Computed values

formula & system & functional & remark & In 3d binding energy shift scatter (1σ, 21 sites where the selected atom is In) [eV] \\
\hline
amorphous In$_2$O$_3$ & nearest metal to an H on metal at an O vacancy holding one H (charge +1) & LAK ΔSCF on r2SCAN geometries & not checked against measurements; a learned potential made the glass; some sites include a lasting rearrangement of the glass & 0.22 \\